- surface reaction between RuOF4* and AlH3* giving AlH3F* and RuOF3* on ruthenium (0001): r2SCAN+rVV10//rev-vdW-DF2 (remark: this method puts whole depositions too far uphill) reaction energy with each species adsorbed separately -2.38 eV
- the reaction BHBr2* → BHBr* + Br* on Mo(110): RPBE//rev-vdW-DF2 (remark: not checked against measurements) reaction energy with each species adsorbed separately -1.11 eV